crystal  system  method  remark  initial-state In 1s binding-energy shift (relative to its element's mean in the defect-free film) [eV]  initial-state In 1s binding-energy shift (relative to the same atom without the defect) [eV]
glassy InGaZnO₄  In atom (bonded to 6 O; 3.77 Å from the defect) at an O vacancy (charge 0; the missing O was bonded to 1 In, 1 Ga and 2 Zn; nearest metals In at 1.7 Å, Ga at 1.7 Å, Zn at 2.4 Å, Zn at 2.8 Å and In at 3.6 Å)  r²SCAN  not checked against measurements; a learned potential made the glass; with the core hole its sign may differ  -0.25  0.00